Computed values

elementary step AlH(CH3)2Cl* + * → Al(CH3)2Cl* + H* on RuAl(100) with Al termination | harmonic transition-state theory on RPBE//rev-vdW-DF2 | log10 of the forward rate constant in s⁻¹ (200 °C) 7.2 | log10 of the forward rate constant in s⁻¹ (300 °C) 8.2 | log10 of the forward rate constant in s⁻¹ (400 °C) 9.0 | log10 of the backward rate constant in s⁻¹ (300 °C, per site at unit coverages) 9.8
low-density a-InGaZnO4 model with ρ = 5.24 g·cm⁻³, Ga atom (neighbours O at 1.91, 1.92, 1.95 and 2.12 Å; H at 1.57 Å; nearest metal Zn at 2.89 Å; 1.57 Å from the defect) at an O vacancy holding one H (charge -1; as H on metal; the missing O was bonded to 2 Ga and 1 Zn; nearest metals Zn at 1.5 Å, Ga at 1.7 Å, Ga at 2.1 Å, In at 3.3 Å and In at 3.8 Å) | HSE06 on r²SCAN geometries (remark: such values missed their lab check; a learned potential made the glass; metals trap two of the electrons, and in HSE06 such forms are almost never as stable as charge +1) | quadrupole coupling C_Q of ⁷¹Ga -17.5 MHz | field-gradient asymmetry η 0.61
a free-standing (100) film of 8 cation layers cut from tetragonal (P42/nmc) HfO2, indexed on a 3.6 × 3.6 × 5.2 Å cell, with 1 H2O taken up on each face per 37 Å² cell | r²SCAN+rVV10 (remark: not checked against measurements; it may have no barrier to the lower form; sensitive to the arrangement of H; only metastable; the k-mesh can miss a band edge) | ionisation energy (face with the higher vacuum level) 7.65 eV | ionisation energy (face with the lower vacuum level) 6.54 eV | electron affinity (face with the higher vacuum level) 2.94 eV | electron affinity (face with the lower vacuum level) 1.83 eV | calculated band gap (counting any surface states) 4.71 eV
gas-phase reaction CdEt → Cd + Et | a collision-limit estimate on ωB97M-V//PBE0-D3(BJ) (remark: not checked against measurements) | log10 of an upper bound on the high-pressure rate constant in s⁻¹ (200 °C) 12.7
dissociative electron attachment to gas-phase AsH2(vinyl) yielding AsH2⁻ and neutral C2H3 | CCSD(T)//ωB97X-D3(BJ) (remark: not checked against measurements) | thermochemical threshold energy at 0 K 1.78 eV
SiH4 adsorbed on bare RuO2(110), coverage 0.85 per nm², reacted: split into SiH2 (on O and Ru), H (on O) and H (on Ru), 2 Si-H bonds opened | vdW-DF2 (remark: the same calculation in r2SCAN+rVV10 missed its lab check; other products may be lower) | reactive adsorption energy from the gas (negative if exothermic) -2.74 eV
polar orthorhombic (Pca2_1) ZrO2, La on 3.12% of cation sites, Gd on 3.12% of cation sites, compensating O vacancies on 1.56% of O sites, σ = 0, Zr30LaGdO63 SQS (one configuration), lowest path found for P reversal of 32 f.u., no constraint on the path | DFT (LDA) (remark: not checked against measurements) | switching barrier 27.2 meV per formula unit
pristine GaAs (110) facet, C atom (bonded to 3 H and N; one of 2 alike) of intact adsorbed SiMe3(NMe2), surface concentration Γ = 0.74 nm⁻² | r²SCAN ΔSCF on r²SCAN+rVV10 geometries (remark: its lab check passed, but had no case like this) | core-level C 1s binding energy (from the vacuum level of the adsorbate-free surface, calibrated to one measured line) 290.64 eV
bare C54-TiSi2(001) slab, full inhibitor layer of butanal (bound by butanal → C4H7O* + H*), supercell area 1.57 nm², surface density 3.8 molecules per nm² | r²SCAN+rVV10 (remark: the slab has a lower form) | mean length of the C-Ti bonds to the surface 2.44 Å | mean length of the C-Si bonds to the surface 2.03 Å | mean length of the O-Ti bonds to the surface 1.96 Å | mean length of the O-Si bonds to the surface 1.72 Å | mean Bader charge of a molecule's largest adsorbed fragment -1.84 e | change in the cell's dipole moment from the uninhibited surface (positive if its positive end points outward) 0.07 e Å
amorphous In-Ga-Zn oxide (In:Ga:Zn = 3:1:1), In atom (with a share of the trapped electrons; neighbours O at 2.12, 2.16, 2.18 and 2.57 Å; nearest metal Zn at 2.93 Å; 1.77 Å from the defect) at an O vacancy (charge 0; the missing O was bonded to 2 In and 2 Zn; nearest metals In at 1.8 Å, Zn at 2.0 Å, Zn at 2.1 Å, In at 2.4 Å and Zn at 3.2 Å) | HSE06 on r²SCAN geometries (remark: such values missed their lab check, which had only other elements; a learned potential made the glass) | quadrupole coupling C_Q of ¹¹⁵In 339 MHz | field-gradient asymmetry η 0.15
wurtzite AlN with Y on 8.33% of the cation sites, (0001) film at 0% biaxial strain, one quasi-random Al44Y4N48 cell | DFT-r2SCAN (remark: the same calculation in r2SCAN+rVV10 missed its lab check) | optical permittivity perpendicular to c 4.44 | optical permittivity along c 4.61
HfCl4 adsorbate on a bare (001)-oriented slab of β-Mo2N-structured tetragonal W2N, molecular adsorption, coverage 0.68 nm⁻² | r²SCAN+rVV10 (remark: the surface is metastable, as it has a lower form) | deformation energy of the surface 0.50 eV | deformation energy of the adsorbate 2.98 eV | interaction energy of the deformed adsorbate and surface -8.22 eV | nonlocal dispersion term of the adsorption energy -0.85 eV | zero-point energy change on adsorption 0.04 eV | highest harmonic wavenumber of the adsorbate 292 cm-1
tetragonal lead titanium oxide in P4mm, Ni at the Pb position (NiPb) | r²SCAN with HSE06 band edges + a polaron self-interaction correction (remark: such peaks were too low in GaN; this method missed its lab check on levels) | emission peak if radiative (electron capture at charge +1) 1.36 eV
WN (tungsten mononitride) in Pm-3m, migration of the Cu interstitial | optB86b-vdW on r²SCAN geometries (remark: not checked against measurements; a lower path may be missing) | migration barrier (in all three dimensions) 3.95 eV | solution energy at the highest saddle (against bulk Cu) 6.36 eV
CH3CCHCCH2* dissociation to CH3CCHCCH* + H* on the NiSi(111) surface exposing both Ni and Si | optB88-vdW//rev-vdW-DF2 (remark: the same calculation in rev-vdW-DF2 missed its lab check) | activation barrier from the adsorbed reactant 0.99 eV
O vacancy with added 2 H near the interface of HfO2/SiO2 on Si0.75Ge0.25(001) strained to Si, at a depth of 0.1 Å in a-SiO2 from interface 1, its boundary with the upper Si0.75Ge0.25(001) surface | HISS (remark: one site in one model; shallow levels aren't counted) | stable charge across the gap of Si0.75Ge0.25 0.00 e
hydroxylated monoclinic ZrO2(-111) with 4.5×10¹⁴ bridging OH/cm², after adsorbing 0.8×10¹⁴ HF/cm², 1.33 nm² supercell | r²SCAN+rVV10 (remark: a rebuilt layer, which a real surface needn't reach) | mean Bader charge (added H bonded to 1 O) 0.61 e | mean H-O bond length (added H bonded to 1 O) 0.966 Å
the aqueous cleavage of the Si-O bond of Si(OH)2F-OSiH3 (a cluster model of SiO2) by OH⁻, 3 further explicit waters, etchant at 1 mol/L, associative path | r²SCAN-D4/SMD//B3LYP-D4 (remark: this method missed its lab check) | Gibbs energy barrier at 25 °C (largest rise from the reactants or any minimum reached first) 52.4 kJ/mol | log10 of the Eyring rate per bond in s⁻¹ (25 °C, 1 mol/L of etchant) 3.6
SiC in F-43m, C vacancy at the Si core of the Lomer edge dislocation, Burgers vector 1/2⟨110⟩, line along ⟨110⟩, glide plane (001), core structure: 5/7 ring, one defect per 12.3 Å of line | DFT-r2SCAN (remark: this method missed its lab check in Si; the crystal between the cell's cores is strongly sheared) | binding energy to the dislocation (positive if they attract, charge +2) 1.51 eV | binding energy to the dislocation (positive if they attract, charge +1) 1.86 eV | binding energy to the dislocation (positive if they attract, charge 0) 2.31 eV
gaseous MoO(NH2)4 | PBE0-D3(BJ) | Mo-O distance (centre to ligand) 1.672 Å | shortest Mo-N distance (centre to ligand) 1.961 Å | longest Mo-N distance (centre to ligand) 1.980 Å | intrinsic atomic orbital charge on the central Mo 1.73 e | Bader charge on the central Mo 2.63 e
an isolated pair of neutral Br and Ir atoms, lowest electronic state found, positive if the Ir end is positive | scalar-relativistic r²SCAN | dipole moment (0.35 Å apart) -3.21 D | dipole moment (0.4 Å apart) -1.95 D | dipole moment (0.45 Å apart) -2.01 D | dipole moment (0.5 Å apart) -3.48 D | dipole moment (0.6 Å apart) -2.54 D | dipole moment (0.7 Å apart) -2.07 D
InN (indium(III) nitride) in P6_3mc, (0001) intrinsic stacking fault with ...ABABCBCB... stacking, at an electron carrier density ne of 2×10^20 cm^-3 | DFT-r2SCAN | expansion normal to the fault 0.02 Å
amorphous InZnO_x (In/Zn = 1/2), O atom (bonded to 2 In and 2 Zn; 3.69 Å from the defect) at interstitial H (charge -1; as a hydroxyl; nearest metals Zn at 2.3 Å, Zn at 2.4 Å, Zn at 2.5 Å, In at 2.8 Å and Zn at 3.0 Å) | DFT-r2SCAN (remark: not checked against measurements; a learned potential made the glass; metals trap two of the electrons, and in HSE06 such forms are almost never as stable as charge +1; without the cell's charged background, about 0.2 eV higher per unit of positive charge; with the core hole its sign may differ) | initial-state O 1s binding-energy shift (relative to its element's mean in the defect-free film) 0.32 eV | initial-state O 1s binding-energy shift (relative to the same atom without the defect) 0.07 eV
CHCHCCHCHO adsorbed on the Ru(0001) surface | rev-vdW-DF2 | net Bader charge on the adsorbate -1.16 e | work function change on adsorption (one adsorbate per 1.02 nm²) -0.42 eV | highest harmonic wavenumber of the adsorbate 3013 cm-1
intermediate of the gas-phase ligand exchange ScCp3 + AlH3 → ScHCp2 + AlH2Cp, 2S+1 = 1, both reactant-side and product-side bonds present | ωB97X-D3(BJ) | entropy at 298 K and 1 bar relative to the separated reactants -144.3 J/(mol K) | Sc-Al distance (additional bond between the two reactants) 3.32 Å | Sc-Al Mayer bond order (additional bond between the two reactants) 0.24 | total Hirshfeld charge on the first reactant's atoms 0.20 e
gaseous SnH2Me2, name: dihydridodimethyltin | binary-encounter-Bethe (BEB) theory on Hartree-Fock orbitals with an ωB97M-V threshold (remark: not checked against measurements) | total electron-impact ionization cross section at 12 eV 0.410 Å² | total electron-impact ionization cross section at 15 eV 1.62 Å² | total electron-impact ionization cross section at 20 eV 4.35 Å² | total electron-impact ionization cross section at 30 eV 7.93 Å² | total electron-impact ionization cross section at 50 eV 10.4 Å² | total electron-impact ionization cross section at 70 eV 10.7 Å²
Si0.5Ge0.5(100)-(2×1), with one F on each dimer atom, etch step F2(g) → F (on a further Si and a further Ge) + F (on its neighbour Ge), with the surface's Si-Ge parted (the first reaction of F2 near the Ge-Ge back bond of (*Ge)2(*SiF)GeF), 1.22 nm² cell | r²SCAN+rVV10 (remark: one random arrangement of the alloy) | F-F distance at the transition state (a bond that the reaction breaks) 1.44 Å | lower bound on the transition state's imaginary frequency 136 cm-1
the aqueous cleavage of the Ge-O bond of Ge(OH)3-OGe(OH)3 (a cluster model of GeO2) by HBr, 3 further explicit waters, etchant at 1 mol/L, its parts already together, associative path | ωB97M-V/C-PCM//B3LYP-D4 (remark: this method missed its lab check) | Gibbs energy of the reactant complex relative to the separated reactants (25 °C) 4.6 kJ/mol | Gibbs energy of the first transition state relative to the separated reactants (Ge-Br forms, 25 °C) 35.4 kJ/mol | Gibbs energy of the first intermediate relative to the separated reactants (adduct, 25 °C) 17.0 kJ/mol | Gibbs energy of the second intermediate relative to the separated reactants (adduct, 25 °C) 9.8 kJ/mol | Gibbs energy of the third transition state relative to the separated reactants (Ge-O breaks, 25 °C) 31.9 kJ/mol | Gibbs energy of the product complex relative to the separated reactants (25 °C) 27.7 kJ/mol
gaseous ZnCl(Me-amd), name: chloro(N,N'-dimethylacetamidinato)zinc | ωB97M-V//ωB97X-D3(BJ) (remark: not checked against measurements) | vertical ionization energy 8.04 eV | adiabatic ionization energy 7.82 eV | adiabatic electron affinity 0.09 eV | anion vertical detachment energy 1.27 eV
release of N,N'-dimethylacetamidinate from adsorbed Al(Me-amd)I2 as Me-amd*, leaving AlI2*, on Al/Ir-terminated IrAl(110), Me-amd: N,N'-dimethylacetamidinate | rev-vdW-DF2 (remark: this method puts whole depositions too far uphill; an adsorbate has partly split) | reaction energy (each species adsorbed separately) 0.23 eV
alpha-quartz silicon dioxide, Ba at the Si position (BaSi), growth conditions chosen to minimise the dopant's formation energy, chemical potentials of -6.16 eV (Ba) and -6.86 eV (Si) referenced to the elements | r²SCAN with HSE06 band edges (remark: not converged with the cell's size; not checked against measurements) | formation energy with Fermi level at valence band top (charge +1) 4.76 eV | formation energy with Fermi level at valence band top (charge 0) 7.34 eV
gas-phase unimolecular decomposition of the SiH2I cation to SiHI + H⁺ | ωB97M-V//ωB97X-D3(BJ) (remark: not checked against measurements) | dissociation energy at 0 K 8.28 eV